First-principles data

Within r2SCAN, LiN (Immm, no. 71) is found to have a mass per unit volume of 1.94 g/cm3, an energy relative to the most stable decomposition products of -42 meV atom⁻¹, a crystal binding energy relative to isolated atoms of 3.57 eV/atom and an electronic DOS g(EF) of 0.18 per eV per atom.